Calculated properties

Task: estimate the r2SCAN result for IrCo3Ni4Ge4 (#156).
Answer: volume 12 Å³/atom

Q: What does PET-OMat-S (machine-learned potential) give for TaVNi6 (#25) (+3.6% biaxial strain in the (010) plane)?
A: The energy relative to the unstrained cell is 35.16 meV/atom and the mean in-plane stress, positive in tension is 12.90 GPa.

Q: What does PBEsol+D3(BJ) give for TlInCl6 (C2) (remark: doubtful)?
A: The hole mass (harmonic mean over directions) is 2.968 m_e.

Q: What does HSEsol give for Li7Cu (#47) (remark: doubtful: the k-mesh, or the interpolation on it, may be too coarse)?
A: The density of states within about 0.2 eV of the Fermi level is 0.344 states/eV per atom.

Task: estimate the LDA result for CaY2GaO (P4/mmm).
Answer: formation energy -1.6 eV/atom

Q: What does SOGGA give for NiAgCu2 (#10) (+1% biaxial strain in the (100) plane)?
A: The calculated band gap is 0.0 eV.

Task: estimate the SevenNet-l3i5 (machine-learned potential) result for Hg7Se6Te (#160).
Answer: bulk modulus 41 GPa

Q: What does WC give for CsMg2Zn2As3 (#47)?
A: The calculated smallest direct gap is 0.684 eV.